According to r²SCAN, ZrSiS (P4/nmm, #129) has an intermediate-to-maximum principal plasma frequency ratio of 1, a solar-weighted absorptance of a planar surface of 54 %, a visible light transmittance of a film 200 nm thick of 0.00 %, a plasmonic figure of merit −ε′/ε″ at 555 nm of 0.00, a reflectivity R(λ = 555 nm) of 45 % and a polarization-dependent reflectance difference (555 nm) of 2 points.
According to r²SCAN, a BaTa2O6(100) slab (Pbam, #55) has a surface energy γ of 0.88 J/m^2.